compound, case, method, remark, mean bond distance between the cerium atom and its first neighbours [angstrom], minimum nearest-neighbour distance of Ce [angstrom], longest Ce nearest-neighbor bond length [angstrom], displacement of the Ce atom from its ideal lattice site [angstrom], magnetic moment per dopant atom [μB], avg. NN bond length of the replaced host atom (undoped) [angstrom]
β-Ga2O3 (C2/m) with Ce on 8.33% of the Ga sites (3.2×10²¹ cm⁻³), "periodic array of neutral dopants, site beside 6 O, at the undoped r2SCAN lattice, site symmetry m", r²SCAN, not checked against measurements, 2.294, 2.207, 2.386, 0.36, 0.84, 1.998
cerium-doped β-Ga₂O₃ (C2/m) at a doping level of 9.5×10²⁰ cm⁻³ (2.5% of the gallium sites), "periodic array of neutral dopants, site beside 6 O, at the undoped r2SCAN lattice, site symmetry m", r²SCAN, not checked against measurements, 2.295, 2.203, 2.389, 0.27, 0.81, 1.998